Simulation summary

Formula  Space group  System  Theory  Remark  Result
HfO2  Pca21  Lu on Hf's site, charge +1, spin 1, about C1 symmetry, nucleus: O with 3 Hf at 2.13 to 2.27 Å and 1 O at 2.35 Å, 4.41 Å from the atom with the most spin  HSE06  a lower, rearranged state exists; the electron may be partly the host's own  ¹⁷O Fermi contact term -26.7 MHz; ¹⁷O anisotropic HFCC A_aniso (A∥ = A_iso + 2A_aniso) -43.3 MHz; CQ(¹⁷O) -8.36 MHz; EFG asymmetry (Vxx − Vyy)/Vzz 0.06; Voronoi atomic spin population ρ 0.551 electrons; Ns↑ − Ns↓ in the atom's PAW sphere 0.011 electrons
α-Al2O3  R-3c  Ni on Al's site, charge 0, spin 1/2, about C1 symmetry, nucleus: O with 3 Al at 1.84 to 1.96 Å and 1 Ni at 2.01 Å, 2.01 Å from the atom with the most spin  DD-PBE0 on HSE06 geometries  -  ¹⁷O Fermi contact term -44.4 MHz; ¹⁷O anisotropic HFCC A_aniso (A∥ = A_iso + 2A_aniso) -12.0 MHz; CQ(¹⁷O) 2.67 MHz; Voronoi atomic spin population ρ 0.061 electrons